DFT results

Formula & Space group & System & Theory & Remark & VBM depth below vacuum [eV] \\
\hline
C$_2$H$_2$AgClN$_2$S$_2$ & No. 19 & (010) surface plane, top layer H, then S, N and C, from the bulk band edges & HSE & - & 6.14 \\
CrMoO$_4$F & No. 129 & (101) surface plane, top layer half a plane of O, then half a plane of F, half a plane of O and Mo, from the bulk band edges & HSE & - & 9.43 \\
mixed-valence perovskite CsAuI$_3$ & - & (101) surface plane, top layer half a plane of Cs, then I, from the bulk band edges & HSE & - & 5.71 \\
SbF$_5$ & No. 15 & (100) surface plane, top layer F, then F and SbF, from the bulk band edges & HSE & - & 12.24 \\
stibnite Sb$_2$S$_3$ & No. 62 & (201) surface plane, top layer half a plane of S, then S (out of SbS), Sb (out of SbS), Sb and S, from the bulk band edges & r²SCAN+rVV10 & - & 5.90 \\
YAgW2O8 & C2/m & (11-1) surface, ending in half a plane of O over half a plane of O and Ag, from the bulk band edges & HSE & - & 8.60 \\
RbTbSe$_2$ & No. 166 & (10$\bar{1}$4) surface plane, top layer Se, then RbTb, from the bulk band edges & HSE & 4f levels left out & 5.06 \\
GdCuO2 & R-3m & (01-15) surface, ending in half a plane of GdO2 over Cu, from the bulk band edges & r²SCAN & - & 5.20 \\
ErBi2O4Cl & P4/mmm & (102) surface, ending in O over O and Bi, from the bulk band edges & HSE & 4f levels left out & 6.43 \\
KOH·4H$_2$O & No. 14 & (11$\bar{1}$) surface plane, top layer half a plane of O$_2$H$_2$, then 2 H, from the bulk band edges & HSE & - & 7.16 \\
Cs$_3$NaPt$_2$(CN)$_8$·3H$_2$O & No. 15 & (11$\bar{1}$) surface plane, top layer H, then N$_2$H, from the bulk band edges & HSE & - & 6.79 \\
Ba$_3$InSe$_4$Cl & No. 140 & (110) surface plane, top layer half a plane of Ba$_2$Cl$_2$, then 2 Se, from the bulk band edges & r²SCAN+rVV10 & - & 5.43 \\
MgZnSi2P4 & I-4 & (001) surface, ending in half a plane of P over ZnSi, from the bulk band edges & HSE & - & 6.35 \\
cubic SrZrO$_3$ & No. 221 & (210) surface plane, top layer SrO, then ZrO$_2$, from the bulk band edges & HSE & - & 4.90 \\
Ba$_3$Mo$_2$O$_2$(PO$_4$)$_4$ & No. 2 & (010) surface plane, top layer O, then O and Ba$_2$O$_2$, from the bulk band edges & HSE & - & 5.64 \\
PdP$_2$ & No. 15 & (001) surface plane, top layer half a plane of Pd, then P, from the bulk band edges & r²SCAN & - & 5.18 \\
Al$_7$BN$_8$ & No. 8 & (001) surface plane, top layer AlBN$_2$, then Al$_2$N$_2$, from the bulk band edges & HSE & - & 6.99 \\
BaAg$_2$S$_2$ & No. 164 & (10$\bar{1}$2) surface plane, top layer S, then Ag, from the bulk band edges & HSE & - & 5.08 \\
CaB$_3$O$_3$(OH)$_5$·H$_2$O & No. 2 & (010) surface plane, top layer H (out of O$_2$H), then H, 2 O (out of O$_2$H) and H, from the bulk band edges & r²SCAN+rVV10 & - & 6.31 \\
Na$_2$CrO$_4$·4H$_2$O & No. 14 & (001) surface plane, top layer H, then half a plane of Na and O, from the bulk band edges & HSE & - & 7.86 \\
CuAuGa$_2$O$_4$ & No. 187 & (10$\bar{1}$2) surface plane, top layer half a plane of O, then CuO, from the bulk band edges & HSE & - & 5.82 \\
YBO$_2$Te & No. 36 & (110) surface plane, top layer Te, then Y, from the bulk band edges & HSE & - & 5.15 \\
CuAs2 & P21/c & (10-1) surface, ending in Cu over As, from the bulk band edges & HSE & - & 5.06 \\
Zr$_2$N$_2$Se & No. 194 & (0001) surface plane, top layer half a plane of Se, then Zr, from the bulk band edges & r²SCAN & - & 6.25 \\